Formula  Space group  System  Functional  Remark  Result
TiMnCoGa  F-43m  -1.6% biaxial strain in the (001) plane  mTASK  -  density of states N(E) averaged over approximately EF ± 0.2 eV 0.410 states/eV per atom; ⟨vF⟩ 3.304 10⁵ m/s; spin polarization near EF -4.73 %; highest spin magnetic moment among all atomic sites 3.883 μB
CrFeIr2  Pmmm  +3% biaxial strain in the (001) plane  PBEsol+SOC  doubtful  density of states N(E) averaged over approximately EF ± 0.2 eV 1.097 states/eV per atom; highest spin magnetic moment among all atomic sites 2.460 μB; maximum magnitude of the site-projected orbital moment 0.108 μB
In2CO  R-3m, No. 166  (0001)-plane biaxial strain: +1.6%  HSE06  -  density of states N(E) averaged over approximately EF ± 0.2 eV 0.065 states/eV per atom
Ta3Sn  Pm-3n  -  OFR2  -  density of states N(E) averaged over approximately EF ± 0.2 eV 1.133 states/eV per atom
gamma-zirconium monohydride  -  +1.6% equibiaxial strain in (001), other strain components zero  r2SCAN  doubtful  density of states N(E) averaged over approximately EF ± 0.2 eV 0.445 states/eV per atom; ⟨vF⟩ 3.368 10⁵ m/s
BiLuO2  R-3m, No. 166  -  r2SCAN  -  density of states N(E) averaged over approximately EF ± 0.2 eV 0.113 states/eV per atom
YO2  P4_2/mnm, No. 136  -  PBEsol  -  density of states N(E) averaged over approximately EF ± 0.2 eV 1.731 states/eV per atom
SnSr2P2  Immm, No. 71  -  BLYP  -  density of states N(E) averaged over approximately EF ± 0.2 eV 0.317 states/eV per atom
CuPt  Pm-3m, No. 221  -  vdW-DF2  -  density of states N(E) averaged over approximately EF ± 0.2 eV 1.305 states/eV per atom; ⟨vF⟩ 2.778 10⁵ m/s
niobium hemicarbide (Nb2C)  P-3m1, No. 164  +1.2% [1-100]/[11-20] shear strain  MS-PBEl  -  density of states N(E) averaged over approximately EF ± 0.2 eV 0.396 states/eV per atom; ⟨vF⟩ 3.084 10⁵ m/s; energy relative to the unstrained structure 0.847 meV atom⁻¹; shear stress τ 1.613 GPa
D022-type trinickel aluminide  -  -  HSE06  doubtful: the average over energy may be far from the value at the Fermi level itself, and can even change the other way  density of states N(E) averaged over approximately EF ± 0.2 eV 0.458 states/eV per atom
CoV7  I4/mmm, No. 139  -  vdW-DF2  -  density of states N(E) averaged over approximately EF ± 0.2 eV 1.032 states/eV per atom
AlCu3Pt  Imm2, No. 44  -  vdW-DF-cx  -  density of states N(E) averaged over approximately EF ± 0.2 eV 0.312 states/eV per atom
YAu4In  Cmmm  on the lattice of YZn4In  LDA  -  density of states N(E) averaged over approximately EF ± 0.2 eV 0.486 states/eV per atom
B2 TiNi  Pm-3m, No. 221  P = 8 GPa  r2SCAN-L  -  density of states N(E) averaged over approximately EF ± 0.2 eV 1.326 states/eV per atom; ⟨vF⟩ 3.495 10⁵ m/s
RuCrTi2N4  P3m1, No. 156  -  rMS-RPBEl  -  density of states N(E) averaged over approximately EF ± 0.2 eV 0.585 states/eV per atom
Nb5Mo3  P4/mmm  -2.4% uniaxial strain along [001]  SOGGA  -  density of states N(E) averaged over approximately EF ± 0.2 eV 0.768 states/eV per atom; energy relative to the unstrained structure 9.824 meV atom⁻¹; uniaxial stress (+ tensile, − compressive) -7.768 GPa
zeta′-SnAu5  -  -  optB88-vdW  doubtful: the k-mesh, or the interpolation on it, may be too coarse  density of states N(E) averaged over approximately EF ± 0.2 eV 0.283 states/eV per atom
ordered InP0.5Sb0.5  P-4m2, No. 115  -  r2SCAN  -  density of states N(E) averaged over approximately EF ± 0.2 eV 0.369 states/eV per atom; ⟨vF⟩ 10.18 10⁵ m/s
Al5Ni4  P-1, No. 2  -  LDA  -  density of states N(E) averaged over approximately EF ± 0.2 eV 0.320 states/eV per atom
PbAl2Co2  P-3m1, No. 164  -  HSE06  -  density of states N(E) averaged over approximately EF ± 0.2 eV 0.429 states/eV per atom
Si2CSn  Pmm2, No. 25  P = 4.5 GPa  SCAN  doubtful: the average over energy may be far from the value at the Fermi level itself, and can even change the other way  density of states N(E) averaged over approximately EF ± 0.2 eV 0.383 states/eV per atom
BaSbAs2  C2/m, No. 12  P = 4 GPa  PBEsol  -  density of states N(E) averaged over approximately EF ± 0.2 eV 0.169 states/eV per atom
L12 InAg3  -  -  LDA (VWN)  -  density of states N(E) averaged over approximately EF ± 0.2 eV 0.300 states/eV per atom; ⟨vF⟩ 12.37 10⁵ m/s